Computed values

Crystal	Space group	System	Theory	Remark	Energy of substitution [eV]
cubic W	#223	Pb_W (12-fold site), 1 in 32	optB86b-vdW	doubtful: it includes the strain energy of another functional's geometry	3.37